When TiV2Cl6 (titanium vanadium chloride) [C2/m, No. 12] is calculated with r2SCAN+U+rVV10, the DOS effective mass m*_DOS (holes) is 13 m_e, the valence band effective density of states Nv at 300 K is 1.2e+21 per cm³ and the separation of the two highest valence bands in the VBM spin channel is 0.08 eV.